rhombohedral AlCo4Mn2Sn (R-3m), on the lattice of Mn2Co4AlGe | r²SCAN | average nearest-neighbor distance ⟨d_NN⟩: 2.380 Å | ⟨d_NN⟩ (Sn site, 8-fold coordination): 2.488 Å
TiO2(B) (C2/m), +6.75% shear strain between [001] and [010] | HSE06 | average nearest-neighbor distance ⟨d_NN⟩: 1.842 Å | shortest Ti nearest-neighbour distance: 1.754 Å | d_max from Ti to its first coordination shell: 2.120 Å
rhombohedral Ni2Se3 (R-3m), on the lattice of Pt2Se3 | r2SCAN+rVV10 | average nearest-neighbor distance ⟨d_NN⟩: 2.417 Å | ⟨d_NN⟩ (Ni site, 6-fold coordination): 2.442 Å
tetragonal Co3Ga6Ni2Rh (I4/mmm), on the lattice of RhCo3Ni2Al6 | PBEsol | average nearest-neighbor distance ⟨d_NN⟩: 2.461 Å | average distance from the Ga site to the atoms in its nearest-neighbour shell: 2.614 Å
orthorhombic As3Fe5Sb (Imm2), +4.5% shear strain between [001] and [100] | PBEsol | average nearest-neighbor distance ⟨d_NN⟩: 2.375 Å | shortest Sb nearest-neighbour distance: 2.491 Å | d_max from Sb to its first coordination shell: 2.611 Å
cubic F6K2Sn (Fm-3m), on the lattice of Tl2SnF6 | r²SCAN | average nearest-neighbor distance ⟨d_NN⟩: 2.220 Å | ⟨d_NN⟩ (K site, 12-fold coordination): 3.065 Å
tetragonal BaCa2Se8Sr (P422), on the lattice of BaSrCa2Te8 | HSE06 | average nearest-neighbor distance ⟨d_NN⟩: 2.778 Å | average distance from the Se site to the atoms in its nearest-neighbour shell: 2.430 Å
cubic AlInO2Sr6 (Fm-3m), +1.5% biaxial strain in the (001) plane, other dimensions held | r²SCAN | average nearest-neighbor distance ⟨d_NN⟩: 2.831 Å | shortest O nearest-neighbour distance: 2.595 Å | d_max from O to its first coordination shell: 2.634 Å